r2SCAN+U run on Fe2HfF8 (I-42m) finished: V/N = 11.8 Å3/atom